Cd2MgSeTe2 (#8), (010) facet, d_slab = 4.5 Å
functional: LAK
remark: doubtful: it includes the strain energy of another functional's geometry
surface energy: 0.3 J/m2

hcp Hf (P63/mmc), (10-10) surface, 8.2 Å film
functional: DFT-PBEsol
surface energy: 2.0 J/m2

TiMo (Cmmm), (100) surface, 9.4 Å film
functional: EAM (force field)
surface energy: 2.0 J/m2

CuAu3 (#221), (111) facet, d_slab = 6.9 Å
functional: PW91
remark: doubtful: it includes the strain energy of another functional's geometry
surface energy: 0.7 J/m2

SnMn3 (#194), (0001) facet, d_slab = 8.6 Å
functional: DFT-r2SCAN
remark: doubtful: it includes the strain energy of another functional's geometry
surface energy: 1.0 J/m2

HfTiAg (I4mm), (100) surface, 7.7 Å film
functional: DFT-PBEsol
surface energy: 2.1 J/m2

Pt2GeSi (#31), (100) facet, d_slab = 7.3 Å
functional: DFT-PBEsol
surface energy: 1.5 J/m2

NiIrRuSi6 (#44), (100) facet, d_slab = 3.9 Å
functional: DFT-PBE
remark: doubtful: it includes the strain energy of another functional's geometry
surface energy: 1.3 J/m2

β-TaNO (P21/c), (010) surface, 10.1 Å film
functional: MACE-MPA-0+D3(BJ) (machine-learned potential)
surface energy: 3.1 J/m2

CuPd2Li (#225), (110) facet, d_slab = 10.6 Å
functional: DFT-PBEsol
remark: doubtful: it includes the strain energy of another functional's geometry
surface energy: 1.4 J/m2

Sn4Cu3Co (#164), (10-10) facet, d_slab = 10.4 Å
functional: DFT-PBE
remark: doubtful: it includes the strain energy of another functional's geometry
surface energy: 0.9 J/m2

Al2CTe (#160), (11-20) facet, d_slab = 5.4 Å
functional: DFT-PBEsol
surface energy: 0.8 J/m2

Nb2TaC3 (#139), (001) facet, d_slab = 13.4 Å
functional: DFT-PBEsol
surface energy: 1.7 J/m2

In3Al2P5 (R3m), (11-20) surface, 4.1 Å film
functional: DFT-PBE
surface energy: 0.5 J/m2

Zr2SiGe (Pmn21), (100) surface, 5.7 Å film
functional: PET-MAD-S 1.6 (machine-learned potential)
surface energy: 1.8 J/m2

α-quartz SiO2 (P3121), (0001) surface, 10.9 Å film
functional: DFT-r2SCAN
remark: doubtful: it includes the strain energy of another functional's geometry
surface energy: 2.6 J/m2
observed: SiO2 (quartz, P3121): mean surface energy 0.78 J/m² (powder)